{"compound": "AuMoV2(100) surface", "space_group": "P4/nmm", "system": "9.2 Å film", "method": "r2SCAN+SOC", "remark": "doubtful: it includes the strain energy of another functional's geometry", "surface energy [J/m²]": 2.54}
{"compound": "Ga2BP3", "space_group": "Cm", "method": "PBEsol", "longitudinal speed of sound in a polycrystal [km/s]": 7.028, "transverse speed of sound in a polycrystal [km/s]": 4.200, "elastic Debye temperature [K]": 539.0}
{"compound": "HfTiZr2S8", "space_group": "C2", "method": "rev-vdW-DF2", "volume [Å³ per atom]": 21.4}
{"compound": "InPdPtLa", "space_group": "P-6m2", "method": "r2SCAN", "formation energy [eV per atom]": -0.96}